Calculated properties

| compound | system | theory | remark | activation energy from the adsorbed state [eV] | E$_{TS}$ (relative to separated reactants) [eV] | reverse barrier height measured from the adsorbed product state [eV] | overall reaction barrier, taken as the greatest climb from any state to a later one on the energy profile including desorption [eV] |
|---|---|---|---|---|---|---|---|
| α-cristobalite SiO$_2$(101) surface with 4.9 single silanols/nm² | etch step (*O)3Si(OCH3) + HF(g) + H2O(g) → (*O)3SiF + CH3OH(g) + H2O(g) (HF replacing OCH3, with H2O as the proton's relay), 1.63 nm² cell | HSE06-D3(BJ)//r²SCAN+rVV10 with a ωB97M-V cluster correction | r2SCAN+rVV10 missed its lab check on barriers | 1.30 | -0.02 | 1.15 | 1.30 |